{"formula": "Ti3SiO", "sg": "Cmcm", "xc": "DFT-r2SCAN", "density of states within about 0.2 eV of the Fermi level [states/eV per atom]": 0.405}
{"formula": "FrLi₂As", "case": "thin (010)-oriented layer, roughly 14 angstroms thick, using the ordered phase's crystallographic axes, outermost lithium atoms replaced by sodium", "xc": "DFT-PBEsol", "ionization potential [eV]": 1.91}